Simulation summary

CuPdTeO6 [No. 15] by r²SCAN -> effective hole mass along a direction tilted 3° from the normal to the a–b plane 2.7 m_0, hole effective mass along b 3.1 m_0, valence-band hole effective mass at an angle of 3° to a 5.8 m_0
C10H19Cl2N5O2 [No. 4] by r2SCAN+rVV10 shifted to the HSE06 gap -> n (λ = 589 nm, E at 16° to a) 1.63, RI at 589 nm (along b) 1.65, refractive index at 589 nm at 32° to the c axis 1.69
WPt3 [No. 139] by r²SCAN -> real permittivity ε′ at 633 nm 14, imaginary dielectric function ε2(633 nm) 28
La2Pt3ZnGa4 [P-4m2] by r²SCAN -> bulk modulus B0 117 GPa
YRh4In3 [No. 123] by r²SCAN -> number of 4d electrons per yttrium atom in filled states 2.1, occupied Y 4d band center relative to the Fermi level -3.07 eV, number of 4d electrons per rhodium atom in filled states 8.5, occupied Rh 4d band center relative to the Fermi level -2.49 eV, number of 5s electrons per indium atom in filled states 1.0, occupied In 5s band center relative to the Fermi level -6.77 eV
CsNaMoS4 [No. 11] by r2SCAN+rVV10 shifted to the HSE06 gap -> calculated onset energy in excess of the band gap Eg 0.34 eV, lowest photon energy with direct absorption coefficient α_dir ≥ 10 μm⁻¹ 2.59 eV, absorption coefficient at 589 nm from direct transitions 0.00 per μm, ideal solar cell efficiency η (thickness L = 0.5 μm, direct absorption) 11.0 %
Sr2Pt3Sn4Ge [No. 115] by r²SCAN -> PDOS(EF) of strontium 4d orbitals per eV per atom of Sr 0.36, PDOS(EF) of platinum 5d orbitals per eV per atom of Pt 0.20, PDOS(EF) of tin 5s orbitals per eV per atom of Sn 0.049, PDOS(EF) of tin 5p orbitals per eV per atom of Sn 0.38, PDOS(EF) of germanium 4s orbitals per eV per atom of Ge 0.056, PDOS(EF) of germanium 4p orbitals per eV per atom of Ge 0.24
KTl2CdCl5 [No. 71] by r2SCAN+rVV10 -> heat of formation -1.48 eV/atom
Ni9InAl2 [P4/mmm] by r²SCAN -> logarithmic volume derivative of the magnetic moment 1.12, incompressibility K 191 GPa
Rb4Sb2S5 [No. 8] by r2SCAN+rVV10 -> average Bader volume of Rb 28.4 Å^3, average Bader volume of Sb 32.2 Å^3, average Bader volume of S 37.0 Å^3
La12Ni6Ag [Im-3] by r²SCAN -> nearest-neighbour Ni–Ni distance 2.58 Å, dNN(La–Ni) 2.73 Å, dNN(La–Ag) 3.65 Å
Hf2SiAs3 [No. 115] by r²SCAN -> mean atoms-in-molecules (AIM) charge on Hf 1.70 e, mean atoms-in-molecules (AIM) charge on Si -0.25 e, mean atoms-in-molecules (AIM) charge on As -1.05 e